DFT results

r²SCAN predicts that ErSeF (Pnma, #62) has a hole effective mass along the b axis of 0.26 m₀, a hole eff. mass (c direction) of 1.2 m₀ and a hole eff. mass (a direction) of 1.4 m₀. r²SCAN+rVV10 predicts that Rb2HI (R-3m, #166) has a basal-plane hole effective mass of 5.9 m₀ and a hole eff. mass (c direction) of 32 m₀. r²SCAN+rVV10 gives C30H44P2PtS2 (P-1, #2) an effective mass of holes in a direction inclined at 7° to [10−1] of 3.5 m₀ and a hole effective mass at 14° from the normal to the ac plane of 36 m₀. r²SCAN+rVV10 gives CsBCl3 (Pnnm, #58) a hole eff. mass (a direction) of 2.3 m₀ and a hole eff. mass (c direction) of 44 m₀. r²SCAN+U predicts that BaCo(PO4)2 (R-3) has a basal-plane hole effective mass of 5.4 m₀ and a hole eff. mass (c direction) of 18 m₀. r²SCAN gives augelite (Al2(PO4)(OH)3) a hole effective mass along the b axis of 2.1 m₀, a mh at 8° to [100] of 3.9 m₀ and a hole effective mass at 8 degrees from the direction perpendicular to the ab plane of 25 m₀. r²SCAN+U+rVV10 gives CoSb2O3I2 (P-1) an effective mass of holes in a direction inclined at 14° to [110] of 0.98 m₀, an effective mass of holes in a direction inclined at 24° to [1−10] of 1.1 m₀ and a hole effective mass at 14 degrees from the direction perpendicular to the ab plane of 8.7 m₀. r²SCAN+rVV10 predicts that C14H13CuN3OS (P-1, #2) has a hole effective mass at 13° from the normal to the ac plane of 2.2 m₀, an effective hole mass along a direction tilted 13° from the c axis of 4.3 m₀ and a hole effective mass along a* of 45 m₀. r²SCAN+rVV10 gives RbCuICl6 (C2) an effective mass of holes in the plane normal to that direction of 11 m₀. r²SCAN+rVV10 predicts that Ba3Al2P4 (C2/c, #15) has a hole effective mass at 9 degrees from the direction perpendicular to the ab plane of 0.24 m₀, a hole effective mass along the b axis of 1.5 m₀ and a mh at 9° to [100] of 3.2 m₀. r²SCAN gives AgCr2PaO8 (I-4m2, #119) a basal-plane hole effective mass of 3.0 m₀ and a hole eff. mass (c direction) of 2.3 m₀. r²SCAN gives LiBSe2 (I-42d) a basal-plane hole effective mass of 0.54 m₀ and a hole eff. mass (c direction) of 0.32 m₀. r²SCAN+U gives MnPaTiO6 (C2/c, #15) a hole effective mass at 7 degrees from the direction perpendicular to the ab plane of 1.4 m₀, a hole effective mass along the b axis of 2.6 m₀ and a mh at 7° to [100] of 2.8 m₀. r²SCAN+U+rVV10 gives NiCo3O8 (R-3m, #166) a basal-plane hole effective mass of 2.8 m₀ and a hole eff. mass (c direction) of 1.7 m₀. r²SCAN+U+rVV10 gives RbCuCrCl6 (C2, #5) a mh at 2° to [100] of 20 m₀. r²SCAN+rVV10 predicts that CsScGeS3 (P21/m) has a hole effective mass along the b axis of 0.59 m₀, an effective mass of holes in the [101] direction of 1.1 m₀ and an effective mass of holes in a direction inclined at 12° to [10−1] of 44 m₀. r²SCAN+rVV10 gives Ba3(SH)4S (P-3m1, #164) a basal-plane hole effective mass of 1.9 m₀ and a hole eff. mass (c direction) of 16 m₀. r²SCAN gives Li4CuOsO6 (C2, #5) a hole effective mass at 19 degrees from the direction perpendicular to the ab plane of 4.6 m₀, a hole effective mass along the b axis of 5.1 m₀ and a mh at 19° to [100] of 7.2 m₀. r²SCAN gives Ag2NiTi2S6 (P-31m) a basal-plane hole effective mass of 1.4 m₀ and a hole eff. mass (c direction) of 5.1 m₀. r²SCAN predicts that Lu2Mo4O15 (P21/c, #14) has a hole eff. mass (a direction) of 6.9 m₀, a hole effective mass along the b axis of 24 m₀ and an out-of-plane hole effective mass (⊥ ab) of 49 m₀. r²SCAN+U predicts that NaMn2AsO6 (R3, #146) has a basal-plane hole effective mass of 1.8 m₀ and a hole eff. mass (c direction) of 1.2 m₀. r²SCAN predicts that Cu2CrSiS4 (I-42m, #121) has a basal-plane hole effective mass of 0.60 m₀ and a hole eff. mass (c direction) of 1.0 m₀. r²SCAN+rVV10 predicts that C16H24N2NiO10S2 (P-1, #2) has a hole eff. mass (a direction) of 1.9 m₀ and a hole effective mass at 2° from the normal to the ac plane of 44 m₀. r²SCAN gives Rb2TiF8 (C2/m, #12) a hole eff. mass (a direction) of 7.7 m₀, a hole effective mass along the b axis of 8.5 m₀ and an out-of-plane hole effective mass (⊥ ab) of 43 m₀.